Simulation summary

formula	space group	system	theory	remark	result
amorphous InGaZnO4 of low density (4.75 g/cm³)	-	Zn atom (bonded to 4 O; 3.43 Å from the defect) at interstitial H (charge -1; as H on metal; nearest metals Ga at 1.6 Å, Zn at 2.1 Å, Ga at 3.2 Å, Zn at 3.4 Å and In at 3.7 Å)	LAK on r2SCAN geometries	such values missed their lab check; a learned potential made the glass; usually not the lowest form at this charge; the sign means little, as η is near 1	⁶⁷Zn quadrupolar coupling constant C_Q 19.8 MHz
α-cristobalite SiO2(101) with 2.4 OSiMe3 and 2.4 OH per nm²	-	reaction O-H* + HfCl4 → O-HfCl3* + HCl (first ligand exchange), 1.63 nm² cell	r2SCAN+rVV10	-	Bader charge on the reacting O atom in the transition state -1.49 e; Bader charge on the reacting H atom in the transition state 0.48 e; Bader charge on the reacting Hf atom in the transition state 2.49 e; Bader charge on the reacting Cl atom in the transition state -0.47 e
amorphous Ta2O5 with 4.7×10¹⁴ OH/cm²	-	reaction HfCp(OMe)3 → Hf(C5H5)(OMe)2* + OMe* (HfCp(OMe)3 = (cyclopentadienyl)trimethoxohafnium), 1.27 nm² cell, gas at 10 Pa	transition-state theory on rev-vdW-DF2//r2SCAN+rVV10	this method missed its lab check on sticking probabilities; crowded by its periodic images; includes a rearrangement of the surface; one patch of a glass that a learned potential made; the product can fall back, so it assumes a further step that takes 1 s; the saddle may be that of another motion; the slab has a lower form; with estimated vibrations	log10(net TOF / s⁻¹) at 150 °C, without competing reactions 2.1; log10(net TOF / s⁻¹) at 250 °C, without competing reactions -1.9; log10(net TOF / s⁻¹) at 350 °C, without competing reactions -4.7; log10(net TOF / s⁻¹) at 450 °C, without competing reactions -6.8
bare Co(0001)	-	B atom (in BCl; bonded to Cl, and to 3 Co of the surface) of reacted BCl3 (split into BCl (on Co) and 2 × Cl (on Co)), coverage 1.19 per nm²	r2SCAN+rVV10	other products may be lower	bonded B–Cl distance 1.73 angstrom; length of the shortest bond from boron to surface cobalt 1.99 angstrom; d_max(B–Co_surf) 2.02 angstrom; vertical distance above the highest heavy atom of the adsorbate-free surface 1.5 angstrom
gas-phase dissociation AlMe(OAc)⁺ → Al(OAc) + CH3⁺	-	-	ωB97M-V//ωB97X-D3(BJ)	not checked against measurements	reaction energy for dissociation at 0 K 5.64 eV
gas-phase DEA channel Mo(CF3)F5 + e⁻ → MoF5 + CF3⁻	-	-	ωB97M-V//ωB97X-D3(BJ)	not checked against measurements	0 K thermochemical threshold energy -1.01 eV
breaking of the Si-N bond by OH⁻(aq) in SiN_x modeled as the cluster Si(NHSiH3)(NH2)2-NHSiH3	-	3 further explicit waters, etchant at 1 mol/L, associative path	B3LYP-D4/C-PCM	this method missed its lab check; ωB97M-V's Si-N barriers are far below those from measured etch rates	ΔG at 25 °C from the lower to the upper of the two points defining the ωB97M-V barrier 76.3 kJ mol⁻¹
decomposition of chemisorbed or physisorbed CH2CH to surface-bound C2H2 and H on N/Ti-terminated TiN(100)	-	-	RPBE//rev-vdW-DF2	not checked against measurements	ΔE_rxn (species adsorbed separately) 1.73 eV
fully passivated Si(100)-2×1 with one OH on each dimer atom along one side of the row and one H on each along the other	-	band of the bend of OH bonded to Si (2 modes per cell) at the reacting site before the step O-H* + MoO2Cl2 → O-MoO2Cl* + HCl, 1.2 nm² cell	r2SCAN+rVV10	-	harmonic vibrational frequency of the band's lowest mode 878 1/cm; highest harmonic frequency in the band 903 1/cm; harmonic IR band position for out-of-plane polarization 889 1/cm; band position (harmonic, electric vector parallel to the surface) 895 1/cm
[1-210](10-14) STGB of hcp Re	-	-	DFT-r2SCAN	not checked against measurements	W_sep (to plain, relaxed crystal faces) 5.57 J/m2; single-crystal cleavage work parallel to the boundary planes 6.96 J/m2
oxygen vacancy (V_O) close to the interface between amorphous ZrO2 and amorphous SiO2	-	0.3 Å into the amorphous ZrO2 from interface 1, total charge 0, reaction: the O vacancy + H2 → 2 H on its cations	HISS	one path at one site in one model; the H2 is bound to the site; the reactants have a lower arrangement; not checked against measurements	initial-state energy relative to the isolated neutral site and gas-phase H2 0.53 eV
amorphous phase of In-Ga-Zn-O with 3:1:2 cation stoichiometry	-	O atom (neighbours Ga at 1.86 Å (which has 4 O), Ga at 1.88 Å (4 O), Ga at 1.89 Å (3 O); 3.09 Å from the defect) at an O vacancy holding one H (charge 0; as H on metal; the missing O was bonded to 3 In and 1 Ga; nearest metals Zn at 1.7 Å, Ga at 1.8 Å, In at 2.5 Å, Zn at 2.9 Å and Zn at 3.5 Å)	LAK on r2SCAN geometries	not checked against measurements; a learned potential made the glass; this form is never the stable one in HSE06	Fermi contact coupling A_iso of ¹⁷O -65.9 MHz; ¹⁷O HFC tensor principal value of least magnitude -56.8 MHz; intermediate-magnitude principal value of the ¹⁷O hyperfine tensor -56.9 MHz; principal ¹⁷O HFCC (largest in magnitude) -83.9 MHz
bare RuAl(110) surface	-	C atom (in C8H24N4Ta; bonded to 3 H and N; one of 8 alike) of reacted Ta(NMe2)5 (split into C8H24N4Ta (on Al and Ru), C2H5N (on Al and Ru) and H (on Ru)), coverage 1.00 per nm²	r2SCAN on r2SCAN+rVV10 geometries	other products may be lower	Q_Bader of C (ground state) 0.28 e; Bader atomic charge q(C) in the core-hole final state, hole charge counted -0.79 e; Bader electron gain ΔN of the adsorbate in response to core ionization (overestimates the transferred charge) 0.62; initial-state C 1s CLS range over like atoms (max − min) 0.60 eV
zinc-blende GaP	F-43m	N on P's site next to a vacancy of P, in its lowest form at each charge	DFT-r2SCAN	not checked against measurements	V_rel (q = -1, E_F = VBM) -40.2 Å³; relaxation volume at charge -1, Fermi level at the bottom of the conduction band -37.1 Å³; (dE_f/dε_∥)_min over orientations, (001) biaxial strain, tension positive, q = -1, E_F = E_VBM 148 meV/%; max. slope of formation energy vs. (001) biaxial tensile strain across orientational variants of the defect, q = -1, E_F = VBM 444 meV/%; rate of change of the formation energy with uniaxial-stress tensile strain along [110], q = -1, Fermi energy at the valence band edge, lowest value over orientations 60 meV/%; max ∂E_form/∂ε for [110] uniaxial stress, tension positive, maximum taken over orientations, charge state q = -1, ε_F = VBM 219 meV/%
the reaction SiBrI3* → SiI3* + Br* on Si-terminated TaSi2(10-12)	-	-	rev-vdW-DF2	further bonds break past the saddle	Br-Si separation at the saddle point for the dissociating bond 2.33 angstrom; magnitude of the imaginary vibrational wavenumber at the saddle point, slab kept rigid 15 1/cm; net Bader charge on the adsorbate in the activated complex -0.35 e; zero-point energy contribution to the forward activation barrier -0.01 eV
CH3C(CH2)CH3 adsorbed on Ru(10-15)	-	-	optB88-vdW//rev-vdW-DF2	the same calculation in rev-vdW-DF2 missed its lab check on binding energies	free energy of adsorption with harmonic vibrational contributions at 200 °C and 10 Pa -0.53 eV; free energy of adsorption with harmonic vibrational contributions at 300 °C and 10 Pa -0.27 eV; free energy of adsorption with harmonic vibrational contributions at 400 °C and 10 Pa -0.01 eV